{"formula": "NaSc4Se5", "sg": "R3m", "xc": "r²SCAN+rVV10", "current spin polarization (I_maj − I_min)/(I_maj + I_min) [%]": 0.0}
{"formula": "Ti5Ru6Sb3", "sg": "R3m, #160", "xc": "r²SCAN", "current spin polarization (I_maj − I_min)/(I_maj + I_min) [%]": 0.0, "minimum plasma energy ħω_p over all directions [eV]": 1.70, "max. eigenvalue of the ωp tensor [eV]": 1.95, "product of bulk resistivity and electron mean free path [10⁻¹⁶ Ω m²]": 33.1, "ρλ along the best axis [10⁻¹⁶ Ω m²]": 30.3, "ρλ along the worst axis [10⁻¹⁶ Ω m²]": 34.8}
{"formula": "ThCoP", "sg": "Pnma, #62", "xc": "r²SCAN", "current spin polarization (I_maj − I_min)/(I_maj + I_min) [%]": 0.0, "minimum plasma energy ħω_p over all directions [eV]": 1.74, "max. eigenvalue of the ωp tensor [eV]": 3.54, "product of bulk resistivity and electron mean free path [10⁻¹⁶ Ω m²]": 24.0, "ρλ along the best axis [10⁻¹⁶ Ω m²]": 15.7, "ρλ along the worst axis [10⁻¹⁶ Ω m²]": 39.3}
{"formula": "CaIn2", "sg": "P6_3/mmc, #194", "xc": "r²SCAN", "current spin polarization (I_maj − I_min)/(I_maj + I_min) [%]": 0.0}